Simulation summary

According to DFT-HSE06, N on O's site next to a vacancy of O in monoclinic HfO2 [P21/c] (on the O site with 3 Hf neighbours at a mean 2.08 Å and the O site with 3 Hf neighbours at a mean 2.08 Å, net spin 0 μB at charge +3 and 1 μB at charge +2, in a metastable form at charge +3) (remark: a lower electronic state was found; one charge is never the lowest (negative U); such values missed their lab check) has a Franck–Condon shift dFC in charge state +3, from the geometry of charge state +2 of 2.15 eV and a Franck–Condon shift dFC in charge state +2, from the geometry of charge state +3 of 3.65 eV.
According to DD-r2SCAN, the point defect Sb_Y in cubic O₃Y₂ [Ia3̄] (at the Y site with 6 O neighbors (average distance 2.28 Å), spin moment 0 μB in the 0 charge state and 1 μB in the -1 charge state, with the -1 charge state in a metastable structure) (remark: one charge is never the lowest (negative U); such values missed their lab check) has a Franck–Condon shift dFC in charge state 0, from the geometry of charge state -1 of 2.07 eV, a Huang–Rhys factor for lattice relaxation after the charge-state change -1 → 0, evaluated in charge state 0 of 86, an effective phonon energy at charge 0, 0/-1 configuration coordinate of 22 meV and an effective phonon energy at charge -1, 0/-1 configuration coordinate of 21 meV.